Calculated properties

r2SCAN meta-GGA run on amorphous Ga2O3, O atom (bonded to 3 Ga; 2.09 Å from the defect) at an O vacancy (charge +2; the missing O was bonded to 3 Ga; nearest metals Ga at 1.4 Å, Ga at 2.0 Å, Ga at 2.3 Å, Ga at 2.7 Å and Ga at 3.3 Å) (remark: such values missed their lab check; a learned potential made the glass) finished: ¹⁷O quadrupolar coupling constant C_Q = 5.76 MHz, ηQ = 0.64
HSE06 ΔSCF on r2SCAN+rVV10 geometries run on amorphous HfO2 with a surface OH density of 6.7 nm⁻², Al atom (in C4H10AlO; bonded to O and C, and to 2 O of the surface) of the adsorbed product of the step O-H* + AlMe2(OiPr) → O-AlMe(OiPr)* + CH4, θ = 0.84 nm⁻² (remark: its lab check passed, but had no case like this; one small patch, and a learned potential made the glass; its calibration, in a metal, may not carry over; the product may have lower forms) finished: EB(Al 2p3/2) (adsorbate-free surface E_vac = 0, calibrated to one experimental line) = 77.93 eV
HSE06 hybrid DFT run on a Ga vacancy near the interface of Al2O3 on Ga-terminated GaAs(001), 0.1 Å into the GaAs from interface 1, the upper cation-terminated (001) face of GaAs against Al2O3, at a site bonded to 2 As + 3 O (remark: one site in one model; includes a wider rearrangement of the stack; the defect moves or rebonds away from this site; not converged with the cell's size; this method missed its lab check) finished: +1/-1 CTL relative to the GaAs VBM = 0.24 eV, EC − Et (+1/-1, GaAs) = 1.00 eV, +1/-1 CTL referenced to the VBM of amorphous Al2O3 = 3.01 eV, depth of the (+1/-1) defect level below the conduction band edge of amorphous Al2O3 = 2.43 eV
ωB97M-V/SMD//B3LYP-D4 run on cleavage of the Si–O bond by aqueous OH⁻ in the SiF3-OSi(OH)3 cluster model of SiO2, 4 additional explicit water molecules, 1 M etchant, associative mechanism, second alternative to the lowest pathway found (remark: this method missed its lab check) finished: ΔG‡ at 25 °C (maximum rise in G from the reactants or any prior minimum) = 63.0 kJ mol⁻¹